Computed values

SCAN predicts that rhombohedral NbFe2BaO6 (R3, rhombohedral) (remark: doubtful: it includes the strain energy of another functional's geometry) has an enthalpy of formation of -2.32 eV atom⁻¹.